{"formula": "CdBi2O6", "sg": "C2/m", "xc": "LDA", "remark": "doubtful: the average over energy may be far from the value at the Fermi level itself, and can even change the other way", "DOS within ~0.2 eV of E_F [states/eV per atom]": 0.413}
{"formula": "C7H8Se", "sg": "P21", "xc": "MGGAC", "calculated band gap E_g [eV]": 3.80}